Computed values

[r2SCAN] monoclinic AcRhSi3(001) surface (space group C2/m): work function = 2.57 eV
[r2SCANh] trigonal NaCuTa2N4 (space group P-3m1): formation energy = -0.92 eV/atom
[r2SCAN+rVV10] orthorhombic BiS2 (space group Cmc2_1): net magnetic moment = 0.00 μB/atom
[r2SCAN+rVV10] orthorhombic Be3TeSe2(100) surface (space group Imm2): surface energy = 0.61 J/m2
[r2SCAN+U] orthorhombic La4Ni3O9(100) surface (space group Cmc2_1), on: anion: adsorption energy of H on an anion = 0.62 eV
[r2SCAN] orthorhombic Nb8O (space group Fmmm): bulk modulus = 193 GPa
[r2SCAN] tetragonal MgGa2SiN4 (space group I-42m): calculated band gap = 3.31 eV
[r2SCAN+rVV10] cubic LiNiIn2(111) surface (space group Fm-3m), NM calculation: work function = 3.47 eV